Calculated properties

At the r²SCAN + defect scattering theory level, interstitial H next to a vacancy of Ti in TiSi2 [Cmcm] (remark: not checked against measurements; another form may be the real one) shows an orientationally averaged specific residual resistivity (dilute limit) of 76.2 μΩ cm per at.%, a dilute-limit defect resistivity per at.% for current along a of 60.6 μΩ cm per at.%, a residual resistivity increase per at.% of defects along [010], dilute limit of 130 μΩ cm per at.% and a Δρ0,c per at.% in the dilute limit of 38.5 μΩ cm per at.%.